Relaxed structures from a DFT study of C on As's site at the As core of the Frank partial of vacancy type in GaAs (F-43m)

They can include metastable forms and reference structures, such as a clean host or a free molecule. Learned potentials proposed many of the starting structures, and made any amorphous part.

The defect in the dipole's cell (As307CGa308), relaxed in r2SCAN:
616
Lattice="21.3215 -21.2769 -1.8854 20.0624 21.2769 1.9412 0 0 16.0337" pbc="T T T"
Ga 26.289 -11.043 0.028
As 26.291 -8.585 0.033
Ga 28.539 -7.62 0.006
As 33.073 -7.47 0.032
Ga 7.867 -6.629 0.044
As 28.511 -5.21 0.022
Ga 24.007 -4.541 0.042
As 7.923 -4.16 0.032
Ga 30.556 -3.886 0.034
As 35.279 -3.741 0.049
Ga 10.287 -3.59 -0.028
Ga 3.353 -2.953 0.03
As 24.099 -2.108 0.041
Ga 29.54 -1.701 0.036
Ga 26.362 -1.223 0.023
As 3.495 -0.469 0.042
As 37.706 -0.356 0.048
As 19.103 -18.341 0.091
Ga 21.492 -17.578 0.093
As 21.581 -15.114 0.073
Ga 23.94 -14.338 0.059
Ga 16.945 -14.096 0.078
As 23.969 -11.874 0.05
As 16.999 -11.629 0.072
Ga 19.346 -10.938 0.066
Ga 12.432 -10.387 0.079
As 19.376 -8.487 0.067
As 12.449 -7.93 0.092
Ga 21.701 -7.748 0.055
Ga 14.819 -7.368 0.063
Ga 35.275 -6.271 0.05
As 21.705 -5.304 0.057
As 14.85 -4.936 0.065
Ga 17.181 -4.255 0.097
Ga 37.637 -2.854 0.054
As 17.217 -1.829 0.148
Ga 19.543 -1.153 0.061
Ga 12.727 -0.574 0.115
Ga 15.182 1.999 0.535
As 12.72 1.74 0.909
Ga 9.482 7.553 1.783
As 7.363 6.178 1.937
As 14.103 7.64 1.922
As 9.537 10.014 1.873
As 16.31 11.021 1.949
Ga 11.692 11.313 1.912
Ga 27.463 -14.295 2.032
As 27.475 -11.792 2.039
Ga 29.691 -10.633 2.012
As 29.762 -8.168 2.03
Ga 25.15 -7.768 2.04
Ga 31.895 -6.798 2.04
As 25.149 -5.317 2.043
Ga 27.408 -4.391 2.026
As 31.889 -4.283 2.039
As 4.506 -3.832 2.031
Ga 6.896 -3.16 2.033
Ga 34.055 -2.941 2.047
As 27.728 -1.959 2.03
Ga 22.982 -1.247 2.048
As 7.174 -0.649 2.023
As 34.062 -0.308 2.04
Ga 4.814 0.319 2.02
Ga 31.87 0.992 2.03
As 22.971 1.18 2.044
Ga 25.278 1.954 2.03
As 4.973 2.819 2.01
As 32.153 3.478 2.021
Ga 7.388 3.599 2.019
Ga 34.539 4.034 2.024
As 18.493 4.423 2.044
As 25.297 4.362 2.021
Ga 27.642 4.932 2.018
Ga 20.773 5.248 2.026
As 34.649 6.523 2.013
As 27.722 7.367 2.003
As 20.826 7.704 1.992
Ga 30.102 7.873 2.007
Ga 23.139 8.462 1.995
Ga 16.343 8.578 1.961
As 30.125 10.332 1.999
As 23.181 10.912 1.981
Ga 25.52 11.604 1.987
Ga 18.614 11.863 1.963
As 25.563 14.054 1.977
As 18.637 14.32 1.954
Ga 20.976 15.105 1.965
As 21.044 17.565 1.958
As 22.68 -18.406 2.102
Ga 17.935 -17.489 2.094
As 25.119 -15.148 2.066
As 18.06 -15.008 2.081
Ga 20.422 -14.273 2.078
As 20.477 -11.808 2.069
As 13.546 -11.326 2.071
Ga 22.815 -11.043 2.057
Ga 15.9 -10.705 2.075
As 22.84 -8.585 2.055
As 15.922 -8.254 2.076
Ga 18.268 -7.602 2.07
As 8.973 -7.544 2.054
Ga 11.324 -6.92 2.064
As 18.291 -5.164 2.074
As 11.357 -4.431 2.07
Ga 20.607 -4.436 2.062
Ga 13.774 -4.045 2.07
As 20.675 -2.004 2.063
As 13.79 -1.65 2.08
Ga 16.117 -0.68 2.091
Ga 38.948 0.454 2.051
C 16.244 1.311 2.103
Ga 18.125 1.954 2.067
Ga 14.037 5.244 2.122
As 11.603 4.733 2.526
As 12.846 1.505 3.394
Ga 15.276 2.002 3.727
As 10.858 6.864 3.659
Ga 12.908 8.253 3.906
As 12.898 10.691 3.924
As 15.149 14.242 3.943
As 17.501 17.596 3.948
As 19.966 20.877 3.948
Ga 26.277 -11.043 4.044
As 26.282 -8.582 4.047
As 12.451 -7.919 4.044
Ga 28.516 -7.588 4.026
As 33.078 -7.481 4.043
As 28.498 -5.188 4.038
Ga 24.011 -4.543 4.049
Ga 30.555 -3.885 4.042
As 35.279 -3.742 4.049
Ga 3.353 -2.958 4.027
As 17.22 -1.829 4.018
Ga 29.539 -1.7 4.02
Ga 26.363 -1.228 4.043
As 3.5 -0.474 3.999
Ga 1.161 0.398 3.995
As 30.527 0.5 4.038
Ga 35.355 0.514 4.037
As 26.389 1.153 4.041
As 19.482 1.275 4.031
Ga 21.791 2.016 4.02
As 8.586 2.611 4.038
As 35.614 3.049 4.032
Ga 3.752 3.65 3.994
As 28.733 4.122 4.041
As 21.904 4.448 4.034
Ga 31.121 4.483 4.037
Ga 24.21 5.191 4.038
Ga 17.433 5.339 4.023
As 31.208 6.943 4.016
Ga 33.574 7.488 4.02
As 24.269 7.623 3.998
As 17.443 7.772 3.983
Ga 26.609 8.284 3.985
Ga 19.735 8.579 3.993
As 26.645 10.72 3.985
As 19.75 11.029 3.973
Ga 29.021 11.27 3.999
Ga 15.133 11.762 3.952
Ga 22.074 11.796 3.981
As 22.121 14.253 3.971
Ga 24.473 14.973 3.982
Ga 17.466 15.126 3.956
Ga 19.87 18.399 3.957
As 19.105 -18.342 4.102
Ga 21.493 -17.582 4.106
As 21.58 -15.117 4.085
Ga 23.938 -14.342 4.074
Ga 16.943 -14.101 4.083
As 23.961 -11.877 4.063
As 17 -11.634 4.076
Ga 19.346 -10.94 4.073
Ga 12.438 -10.376 4.059
As 19.377 -8.488 4.07
Ga 21.703 -7.749 4.06
Ga 14.817 -7.35 4.085
Ga 7.862 -6.623 4.058
Ga 35.276 -6.272 4.057
As 21.709 -5.306 4.061
As 14.841 -4.914 4.095
Ga 17.178 -4.255 4.053
As 7.909 -4.152 4.062
Ga 37.637 -2.853 4.062
As 24.1 -2.11 4.051
Ga 19.546 -1.147 4.067
Ga 12.731 -0.774 4.125
As 37.705 -0.355 4.053
Ga 8.256 0.115 4.146
As 15.21 4.416 4.054
Ga 10.279 -3.618 4.174
Ga 11.087 3.069 4.232
As 10.368 -1.204 4.813
Ga 28.604 1.831 4.795
Ga 9.565 7.316 5.779
As 9.601 9.867 5.831
As 7.352 6.142 5.898
As 14.012 7.464 5.923
Ga 11.692 11.293 5.925
Ga 27.498 -14.316 6.046
As 27.49 -11.807 6.036
Ga 29.719 -10.675 5.956
As 29.773 -8.196 6.004
Ga 31.895 -6.799 6.041
Ga 27.406 -4.383 6.045
As 31.889 -4.279 6.047
As 4.471 -3.846 6.04
As 27.745 -1.954 6.043
As 34.12 -0.338 6.049
Ga 4.668 0.339 6.028
Ga 31.927 0.873 6.04
As 22.907 1.174 6.026
As 16.059 1.382 6.044
Ga 25.193 1.912 6.025
As 4.96 2.821 5.995
As 32.151 3.415 6.029
Ga 7.392 3.593 6.007
Ga 34.524 4.025 6.035
As 25.335 4.342 6.023
Ga 13.937 4.994 6.043
Ga 27.666 5.064 6.021
Ga 20.801 5.287 6.04
As 34.647 6.515 6.026
As 27.708 7.463 6.009
As 20.858 7.732 5.996
Ga 30.105 7.892 6.013
Ga 16.252 8.496 5.975
Ga 23.167 8.482 6.001
As 30.132 10.347 6.006
As 23.19 10.925 5.987
As 16.284 10.964 5.96
Ga 25.533 11.593 5.995
Ga 18.591 11.835 5.972
As 25.565 14.046 5.988
As 18.627 14.3 5.962
Ga 20.968 15.095 5.97
As 21.042 17.558 5.961
As 22.692 -18.404 6.113
Ga 17.933 -17.488 6.102
As 25.138 -15.149 6.075
As 18.057 -15.006 6.09
Ga 20.418 -14.272 6.086
As 20.474 -11.807 6.078
As 13.535 -11.305 6.077
Ga 22.811 -11.041 6.067
Ga 15.899 -10.719 6.079
As 22.838 -8.583 6.065
As 15.923 -8.273 6.076
Ga 25.147 -7.763 6.051
As 8.975 -7.564 6.06
Ga 18.264 -7.598 6.068
Ga 11.361 -7.076 6.077
As 25.148 -5.313 6.054
As 18.278 -5.157 6.058
As 11.415 -4.65 6.082
Ga 20.601 -4.451 6.064
Ga 13.752 -3.991 6.103
Ga 6.84 -3.16 6.062
Ga 34.069 -2.957 6.055
As 20.66 -2.021 6.067
As 13.873 -1.553 6.141
Ga 22.968 -1.252 6.052
Ga 16.232 -1.013 6.08
As 6.927 -0.633 6.081
Ga 38.956 0.452 6.059
Ga 18.39 2.088 6.068
As 18.508 4.524 6.058
As 12.113 3.399 6.39
As 10.39 -1.178 7.341
Ga 28.599 1.832 7.269
As 10.709 6.851 7.838
Ga 12.85 8.161 7.921
As 12.886 10.632 7.928
Ga 26.289 -11.043 8.045
Ga 28.538 -7.619 8.023
As 33.077 -7.479 8.049
As 28.509 -5.21 8.04
As 7.917 -4.164 8.048
Ga 10.281 -3.606 7.983
Ga 3.354 -2.954 8.045
Ga 26.363 -1.221 8.037
Ga 8.338 0.209 7.962
Ga 1.159 0.399 8.034
As 30.521 0.502 8.037
As 26.381 1.159 8.022
As 8.589 2.819 8.043
As 35.614 3.046 8.039
Ga 3.774 3.651 8.002
As 28.731 4.127 8.009
As 21.922 4.449 8.038
Ga 31.121 4.483 8.017
Ga 24.223 5.192 8.012
As 31.208 6.945 8.017
Ga 33.57 7.503 8.023
As 24.269 7.624 8.011
As 17.452 7.771 7.98
Ga 26.608 8.279 8.031
Ga 19.743 8.58 7.989
As 26.639 10.712 8.011
As 19.75 11.029 7.979
Ga 29.011 11.258 8.009
Ga 15.114 11.743 7.955
Ga 22.074 11.794 7.988
As 15.143 14.233 7.95
As 22.112 14.248 7.979
Ga 24.461 14.963 7.986
Ga 17.463 15.122 7.962
As 17.503 17.596 7.955
Ga 19.877 18.401 7.964
As 19.991 20.88 7.956
As 19.104 -18.341 8.107
Ga 21.492 -17.577 8.11
As 21.581 -15.113 8.09
Ga 23.94 -14.338 8.076
Ga 16.944 -14.096 8.094
As 23.968 -11.874 8.067
As 16.999 -11.629 8.088
Ga 19.344 -10.936 8.08
Ga 12.43 -10.393 8.094
As 26.29 -8.584 8.05
As 19.373 -8.483 8.074
As 12.445 -7.938 8.107
Ga 21.7 -7.75 8.069
Ga 14.816 -7.38 8.078
Ga 7.866 -6.632 8.059
Ga 35.276 -6.274 8.067
As 21.704 -5.306 8.069
As 14.848 -4.95 8.079
Ga 24.006 -4.54 8.056
Ga 17.196 -4.317 8.083
Ga 30.555 -3.886 8.051
As 35.28 -3.743 8.066
Ga 37.638 -2.855 8.071
As 24.101 -2.107 8.053
As 17.248 -1.901 8.107
Ga 29.539 -1.7 8.051
Ga 19.564 -1.169 8.086
Ga 12.716 -0.592 8.107
As 3.496 -0.469 8.057
As 37.706 -0.357 8.065
Ga 35.355 0.512 8.061
As 19.565 1.26 8.053
Ga 21.859 2.014 8.053
As 15.13 4.507 8.116
Ga 17.403 5.338 8.07
Ga 14.98 2.101 8.189
Ga 10.739 4.347 8.152
As 12.624 1.739 8.875
Ga 9.482 7.559 9.801
As 14.101 7.633 9.941
As 9.537 10.017 9.891
Ga 11.699 11.301 9.928
Ga 27.462 -14.293 10.05
Ga 29.691 -10.632 10.031
As 29.761 -8.168 10.047
Ga 27.405 -4.389 10.042
As 4.505 -3.832 10.048
As 27.726 -1.956 10.047
As 7.174 -0.649 10.039
Ga 4.814 0.318 10.037
Ga 31.866 0.993 10.046
Ga 25.291 1.953 10.047
As 4.97 2.819 10.026
As 32.152 3.478 10.037
Ga 7.38 3.604 10.033
Ga 34.538 4.034 10.04
As 25.3 4.362 10.038
Ga 27.644 4.93 10.035
Ga 20.827 5.299 10.042
As 7.364 6.181 9.954
As 34.648 6.523 10.029
As 27.723 7.365 10.02
As 20.846 7.74 10.009
Ga 30.102 7.87 10.023
Ga 23.158 8.481 10.011
Ga 16.343 8.57 9.979
As 30.123 10.329 10.015
As 23.187 10.925 9.997
As 16.31 11.015 9.966
Ga 25.526 11.61 10.004
Ga 18.613 11.861 9.98
As 25.563 14.057 9.993
As 18.637 14.319 9.971
Ga 20.976 15.104 9.981
As 21.044 17.565 9.974
As 22.679 -18.405 10.119
Ga 17.935 -17.488 10.11
As 25.119 -15.147 10.083
As 18.06 -15.007 10.098
Ga 20.421 -14.269 10.095
As 20.474 -11.803 10.086
As 27.475 -11.791 10.056
As 13.544 -11.329 10.089
Ga 22.814 -11.043 10.074
Ga 15.899 -10.709 10.092
As 22.838 -8.585 10.072
As 15.921 -8.258 10.094
Ga 25.148 -7.766 10.057
As 8.959 -7.559 10.071
Ga 18.271 -7.613 10.087
Ga 11.31 -6.951 10.082
Ga 31.897 -6.801 10.054
As 25.145 -5.315 10.06
As 18.292 -5.178 10.091
As 11.326 -4.468 10.088
Ga 20.609 -4.45 10.078
As 31.889 -4.285 10.055
Ga 13.738 -4.106 10.086
Ga 6.895 -3.161 10.05
Ga 34.054 -2.941 10.063
As 20.691 -2.016 10.08
As 13.71 -1.712 10.095
Ga 22.997 -1.246 10.065
Ga 16.091 -1.073 10.101
As 34.059 -0.308 10.057
Ga 38.948 0.454 10.068
As 22.986 1.18 10.061
As 16.252 1.318 10.112
Ga 18.521 2.087 10.08
As 18.541 4.519 10.061
Ga 14.005 5.236 10.144
As 11.576 4.733 10.546
As 12.765 1.503 11.401
As 10.856 6.869 11.678
Ga 12.917 8.241 11.937
As 12.903 10.682 11.946
Ga 28.515 -7.586 12.043
Ga 3.353 -2.958 12.045
Ga 29.539 -1.699 12.036
As 3.5 -0.474 12.016
Ga 1.161 0.398 12.012
As 35.614 3.049 12.049
Ga 3.75 3.651 12.012
As 31.207 6.941 12.034
Ga 33.573 7.486 12.037
As 24.271 7.624 12.017
As 17.442 7.77 12.005
Ga 26.61 8.281 12.003
Ga 19.736 8.582 12.015
As 26.641 10.715 12.002
As 19.749 11.031 11.991
Ga 29.016 11.258 12.016
Ga 15.135 11.758 11.97
Ga 22.074 11.797 11.999
As 15.15 14.239 11.96
As 22.12 14.254 11.989
Ga 24.473 14.973 11.999
Ga 17.466 15.124 11.973
As 17.502 17.595 11.965
Ga 19.871 18.399 11.974
As 19.966 20.877 11.965
As 19.105 -18.342 12.119
Ga 21.493 -17.581 12.123
As 21.579 -15.115 12.101
Ga 23.937 -14.342 12.091
Ga 16.943 -14.101 12.1
As 23.96 -11.876 12.08
As 16.999 -11.634 12.094
Ga 26.276 -11.042 12.061
Ga 19.345 -10.937 12.094
Ga 12.436 -10.382 12.078
As 26.281 -8.581 12.063
As 19.374 -8.484 12.097
As 12.447 -7.926 12.064
Ga 21.702 -7.751 12.079
As 33.078 -7.481 12.058
Ga 14.814 -7.358 12.104
Ga 7.859 -6.628 12.076
Ga 35.276 -6.272 12.073
As 21.707 -5.308 12.083
As 28.496 -5.187 12.054
As 14.838 -4.922 12.115
Ga 24.009 -4.543 12.069
Ga 17.192 -4.313 12.1
As 7.903 -4.156 12.08
Ga 30.555 -3.884 12.056
As 35.279 -3.742 12.065
Ga 37.637 -2.852 12.079
As 24.102 -2.109 12.074
As 17.248 -1.898 12.09
Ga 19.563 -1.163 12.075
Ga 26.365 -1.227 12.063
As 37.705 -0.354 12.07
As 30.523 0.502 12.056
Ga 35.354 0.515 12.053
As 26.38 1.154 12.071
As 19.559 1.265 12.111
Ga 21.855 2.016 12.069
Ga 15.059 2.095 12.091
As 8.562 2.615 12.059
As 28.731 4.12 12.06
As 15.183 4.49 12.109
As 21.914 4.451 12.055
Ga 31.12 4.481 12.055
Ga 24.218 5.193 12.058
Ga 17.443 5.335 12.071
Ga 10.271 -3.628 12.196
Ga 12.719 -0.777 12.158
Ga 8.251 0.115 12.164
Ga 11.042 3.089 12.271
As 10.359 -1.211 12.833
Ga 28.599 1.829 12.819
Ga 9.565 7.313 13.802
As 9.601 9.865 13.849
As 7.349 6.142 13.917
Ga 11.691 11.294 13.941
Ga 29.719 -10.676 13.973
As 29.774 -8.196 14.02
Ga 4.667 0.339 14.046
As 4.954 2.821 14.015
As 32.151 3.415 14.047
Ga 7.382 3.595 14.033
As 25.334 4.341 14.047
Ga 27.665 5.063 14.041
As 34.647 6.515 14.044
As 14.012 7.469 13.973
As 27.706 7.461 14.028
As 20.857 7.73 14.015
Ga 30.104 7.888 14.032
Ga 16.252 8.498 14.001
Ga 23.166 8.481 14.019
As 30.13 10.343 14.024
As 23.188 10.923 14.006
As 16.285 10.965 13.979
Ga 25.531 11.59 14.012
Ga 18.592 11.836 13.992
As 25.562 14.043 14.006
As 18.627 14.301 13.981
Ga 20.968 15.095 13.989
As 21.042 17.558 13.979
As 22.691 -18.404 14.131
Ga 17.933 -17.488 14.119
As 25.137 -15.149 14.092
As 18.057 -15.006 14.108
Ga 20.418 -14.272 14.104
Ga 27.497 -14.316 14.064
As 20.475 -11.807 14.096
As 27.489 -11.808 14.053
As 13.535 -11.305 14.096
Ga 22.811 -11.041 14.085
Ga 15.899 -10.718 14.098
As 22.838 -8.583 14.084
As 15.923 -8.272 14.097
Ga 25.147 -7.763 14.069
As 8.974 -7.564 14.078
Ga 18.264 -7.597 14.104
Ga 11.36 -7.075 14.096
Ga 31.893 -6.796 14.055
As 25.148 -5.313 14.073
As 18.278 -5.157 14.12
As 11.414 -4.648 14.104
Ga 20.6 -4.451 14.087
Ga 27.406 -4.383 14.062
As 31.888 -4.277 14.062
Ga 13.751 -3.985 14.122
As 4.471 -3.847 14.058
Ga 6.838 -3.16 14.081
Ga 34.069 -2.956 14.07
As 20.658 -2.021 14.09
As 27.745 -1.954 14.062
Ga 22.967 -1.253 14.075
Ga 16.231 -1.01 14.119
As 6.926 -0.633 14.1
As 34.12 -0.338 14.065
Ga 38.956 0.453 14.076
Ga 31.927 0.873 14.056
As 22.905 1.173 14.093
Ga 25.192 1.911 14.067
Ga 18.386 2.087 14.11
Ga 34.524 4.025 14.052
As 18.507 4.523 14.097
Ga 13.935 5 14.128
Ga 20.8 5.286 14.06
As 13.871 -1.546 14.166
As 16.057 1.382 14.236
As 12.122 3.385 14.41
Ga 28.604 1.833 15.292
As 10.399 -1.163 15.363
As 10.712 6.841 15.857
Ga 8.338 0.208 15.98
Ga 3.772 3.651 16.022
As 28.732 4.128 16.029
Ga 31.122 4.484 16.035
Ga 24.213 5.187 16.033
As 31.208 6.945 16.035
Ga 33.57 7.503 16.042
As 24.264 7.619 16.029
As 17.452 7.771 16
Ga 12.839 8.177 15.952
Ga 26.604 8.276 16.049
Ga 19.741 8.576 16.012
As 12.881 10.645 15.95
As 26.637 10.71 16.028
As 19.751 11.026 15.998
Ga 29.009 11.257 16.027
Ga 15.113 11.747 15.973
Ga 22.072 11.792 16.007
As 15.143 14.236 15.967
As 22.111 14.247 15.997
Ga 24.46 14.962 16.004
Ga 17.463 15.124 15.979
As 17.503 17.597 15.972
Ga 19.877 18.402 15.981
As 19.991 20.881 15.973
Ga 1.159 0.4 16.051
As 30.525 0.501 16.055
Ga 35.356 0.513 16.078
As 26.39 1.157 16.052
As 19.483 1.27 16.135
Ga 21.791 2.012 16.103
As 8.592 2.817 16.06
As 35.614 3.046 16.056
As 21.91 4.444 16.06
Ga 17.392 5.341 16.118
Ga 10.757 4.33 16.179
As 15.158 4.426 16.168
